DFT results

At the r²SCAN+rVV10 level, I4/mmm CaO₂ (001)/Pnma Cs₂S (100) shows a work of separation of 0.36 J m-2, a minimum distance across the interface d_min of 2.80 angstrom and an interface dipole potential step ΔV of 1.93 eV. According to r²SCAN+rVV10 with HSE06 band edges, P6₃/mmc MoSe₂ (0001) on Fm3̄m SrF₂ (110) has a barrier height for holes going from the film to the substrate of 3.31 eV and a barrier height for electrons going from the substrate to the film of -4.36 eV.